Calculated properties

According to binary-encounter-Bethe (BEB) theory on G0W0 levels//ωB97X-D3(BJ), gaseous Fe(CO)3(NCMe) (name: (acetonitrile)tricarbonyliron) (remark: not checked against measurements) has a 8 eV total electron ionisation (EI) cross-section of 0.294 Å², a 10 eV total electron ionisation (EI) cross-section of 1.02 Å², a 12 eV total electron ionisation (EI) cross-section of 1.68 Å², a 15 eV total electron ionisation (EI) cross-section of 2.79 Å², a 20 eV total electron ionisation (EI) cross-section of 6.53 Å² and a 30 eV total electron ionisation (EI) cross-section of 12.7 Å².

At the rev-vdW-DF2 level, the reaction NbCl5* → NbCl4* + Cl* on Si-terminated NbSi2(10-12) precovered with 6.5 CH3 per nm² (1.53 nm² cell) (remark: the surface itself rearranges; the layer rearranges into a higher form than its reference, and a lower one may exist; may include a further rebuilding of the surface; getting through the layer probably has a higher barrier) shows a transition-state Nb–Cl bond length for the bond being broken of 3.13 Å, an absolute value of the transition-state imaginary frequency, frozen slab of 62 1/cm, a Bader charge on the adsorbate in the transition state (net) of -1.60 e and a ZPE correction to the forward barrier of 0.02 eV.

According to TASK, an O vacancy near the interface of HfO2/SiO2 on the (110) surface of Si (0.8 Å past interface 1, in the a-SiO2 film covering the top (110) face of Si, site's bonded neighbours: 2 Si) (remark: one site in one model; the same calculation in HSE06 missed its lab check) has an effective correlation energy U for defect charge q = +1 of -0.11 eV.

According to HSE06, a Si dangling bond (backed by three C) with added SH near the interface of Al2O3 on 4H-SiC(0001) (0.9 Å deep in 4H-SiC, interface 1, Si-face (0001) 4H-SiC/Al2O3) (remark: one site in one model; a lower structure may be missing; the passivant also bonds to other atoms; the passivant doesn't stay bonded at the defect; the defect moves or rebonds away from this site; a nearby site is lower; a lower state of another sort isn't counted; its depth differs with its charge; this method missed its lab check) has a +2/0 trap level above the valence band edge of 4H-SiC of 0.66 eV.

According to r2SCAN, Ti at the Ir(111)/bcc Ta(110) coincidence interface (in place of the most compressed Ir, solute density 1 per 0.77 nm², commensurate at 6:5 surface cells, rotated through 19.5°, Ta lattice strained by 0.8% and -1.3%) (remark: not checked against measurements; an idealized interface, with no sites tried inside the Ta) has an energy change on moving the solute from a substitutional site in bulk Ir to the segregation site of 0.12 eV.

At the DD-r2SCAN level, a Ge-for-Si substitution adjacent to a P-for-Si substitution in β-silicon nitride (total magnetic moment 0 μB for q = +1 and 1 μB for q = 0) (remark: one charge is never the lowest (negative U); such values missed their lab check) shows a vertical emission energy for radiative electron capture at charge state +1 of 0.56 eV, a Franck-Condon photoionization energy for electron release from charge 0 of 3.43 eV, a vertical emission energy for radiative hole capture at charge state 0 of 3.52 eV and a Franck-Condon photoionization energy for hole release from charge +1 of 6.39 eV.

According to r2SCAN+rVV10, the reaction Si-N + HBr → Si-Br + H-N of one molecule with one Si-N bond in amorphous SiOCN with 11% H (modelled as Si40O40N18C10H14) (at one 1.73 Å bond picked as typical, with the attacked Si bonded to 3 O and 1 N, and the leaving N to 3 Si at angles of 115° and 122° to the bond) (remark: this method missed its lab check on reaction energies; the glass is a bond-switching model) has a ΔrG at 25 °C and gas partial pressures of 1 bar each of 1.20 eV, a ΔrG at 400 °C and gas partial pressures of 1 bar each of 1.78 eV and a ΔrG at 900 °C and gas partial pressures of 1 bar each of 2.54 eV.

According to RPBE-D3//r2SCAN+rVV10, CO on a GaN(0001) slab with 75% as many F as top Ga atoms (undissociated, 0.95 molecules/nm²) (remark: not checked against measurements; the slab has an unscreened polarization field) has a binding energy to the surface (negative if bound) of -0.74 eV.

According to RPBE on r2SCAN geometries, a Cd-for-Al substitution in cubic OsAl in Pm-3m, no. 221 (chemical potentials bounded by the elemental phases or spontaneous vacancy formation, competing compounds not considered) (remark: not checked against measurements) has a solution energy of Cd under Os-rich conditions, relative to bulk Cd of 2.67 eV and a solution energy of Cd under Al-rich conditions, relative to bulk Cd of 3.39 eV.

According to r2SCAN, S diffusion along the coincidence interface of Cu(111) with N-terminated TiN(111) (matched at 4:3 surface cells, rotated by 30°, TiN strained by -2.4% and -2.4%) (remark: this method missed its lab check; an idealized interface) has a migration energy of the substitutional sulfur–copper vacancy complex along [-101] of 0.61 eV and a migration energy of the substitutional sulfur–copper vacancy complex along [1-21] of 0.61 eV.

At the RPBE//rev-vdW-DF2 level, Si3H8* → SiH3SiH2* + SiH3* on Si-terminated Mo3Si(110) with 8.9 preadsorbed Si atoms/nm² (1.35 nm² surface supercell) (remark: it binds differently on the clean surface) shows a ΔEa,app (covered − clean), with gas-phase reference states of 1.76 eV.

According to DD-PBE0 on HSE06 geometries, Sb on Ge's site next to a vacancy of Ge in diamond-cubic Ge in Fd-3m (at the measured lattice, charge -2, spin 1/2, about Cs symmetry, nucleus: Ge with 4 Ge at 2.46 to 2.52 Å, 4.46 Å from the atom with the most spin, mean of 2 alike) (remark: probably depends on the cell's size; the isotropic part lacks core polarization) has an isotropic ⁷³Ge hyperfine constant of -4.17 MHz and a ⁷³Ge dipolar hyperfine constant T (A∥ = a_iso + 2T) of -0.78 MHz.

According to r2SCAN+rVV10, the reaction Si-Si + NH3 → Si-NH2 + H-Si of one molecule with one Si-Si bond in amorphous SiOₓ with x = 1.75 (modelled as Si40O70) (at one 2.37 Å bond picked for a low transition state, with the attacked Si bonded to 3 O and 1 Si, and the leaving Si to 3 O and 1 Si at angles of 107°, 110° and 112° to the bond) (remark: not checked against measurements; the glass is a bond-switching model) has an energy of the pre-reaction complex relative to the gas-phase molecule and the bare glass of -0.69 eV.

At the HSE06 on r2SCAN geometries level, an In atom (neighbours O at 2.01, 2.04, 2.05, 2.23 and 2.43 Å; nearest metal Ga at 3.28 Å; 2.23 Å from the defect) at an O vacancy (charge +2; the missing O was bonded to 3 In and 1 Ga; nearest metals In at 1.9 Å, In at 2.2 Å, Ga at 2.4 Å, In at 2.6 Å and In at 3.3 Å) in a-In-Ga-O (cation ratio In:Ga = 3:1) (remark: such values missed their lab check, which had only other elements; a learned potential made the glass) shows a C_Q (e²qQ/h) of ¹¹⁵In of 284 MHz and an EFG asymmetry parameter η of 0.12.

According to transition-state theory on rev-vdW-DF2//r2SCAN+rVV10, the reaction TiCl4 → TiCl3* + Cl* (dissociative adsorption) on clean Pd(111) (surface cell area 1.05 nm²) (remark: r2SCAN+rVV10 missed its lab check on barriers; its electronic state is in doubt) has a log10[k(100 °C)/s⁻¹], starting from the adsorbed state of 11.1, a log10[k(200 °C)/s⁻¹], starting from the adsorbed state of 11.5, a log10[k(300 °C)/s⁻¹], starting from the adsorbed state of 11.7 and a log10[k(400 °C)/s⁻¹], starting from the adsorbed state of 11.9.

According to LAK on r2SCAN geometries, an O atom (bonded to 3 Ga; 3.67 Å from the defect) at an O vacancy holding one H (charge +1; as H on metal; the missing O was bonded to 1 In, 1 Ga and 2 Zn; nearest metals Zn at 1.9 Å, Zn at 1.9 Å, In at 2.2 Å, Ga at 2.5 Å and Ga at 3.6 Å) in amorphous mixed oxide of indium, gallium and zinc in the atomic proportions 1:4:1 (remark: such values missed their lab check; a learned potential made the glass) has a ¹⁷O quadrupole coupling C_Q (eQV_zz/h) of 5.62 MHz.